First-principles data

Task: estimate the optB88-vdW//r²SCAN+rVV10 result for the reaction [C6H14Si]H* + RuO4 → [C6H14Si]ORuO2(OH)* at a full inhibitor layer of butyl(dimethylamino)dimethylsilane (bound by SiMe2(nBu)(NMe2) + H* → SiC6H15* + C2H7N; 2.1 per nm²) on non-crystalline SiO2 with 4.1 surface OH groups per square nanometer (supercell area of 1.45 nm²) (remark: not checked against measurements; one patch of a glass that a learned potential made; the slab has a lower form).
Answer: transition-state energy (relative to the separated reactants) 0.41 eV, activation barrier (from the adsorbed state) 1.09 eV and reaction energy (from the separated reactants to the adsorbed products) -1.02 eV